## amorphous InGaZnO4 of low density (5.24 g/cm³), Zn atom (neighbours O at 1.97, 1.98 and 1.99 Å; nearest metal Ga at 2.89 Å; 1.79 Å from the defect) at an O vacancy holding one H (charge 0; as H on metal; the missing O was bonded to 1 Ga and 2 Zn; nearest metals Ga at 1.7 Å, Zn at 1.8 Å, Zn at 1.8 Å, In at 3.1 Å and Zn at 3.5 Å)
LAK on r2SCAN geometries results
remark: not checked against measurements; a learned potential made the glass; it may ionize in a larger cell; the isotropic part lacks core polarization; this form is never the stable one in HSE06
isotropic ⁶⁷Zn hyperfine coupling: 280 MHz
principal ⁶⁷Zn hyperfine value (smallest in size): 271 MHz
principal ⁶⁷Zn hyperfine value (middle in size): 272 MHz
principal ⁶⁷Zn hyperfine value (largest in size): 298 MHz